Computed values

Compound	Case	Method	Remark	A_iso(⁵³Cr) [MHz]	Anisotropic hyperfine constant b of ⁵³Cr (A∥ = a + 2b) [MHz]
c-BN	Cr_B defect, charge -1, spin 2, about Cs symmetry, nucleus: Cr with 4 N at 1.84 to 1.87 Å, part of the defect and with the most spin	PBEsol on HSE06 geometries	transition-metal guests' couplings missed their lab check; the orbital term is left out, and may be large	13.3	4.84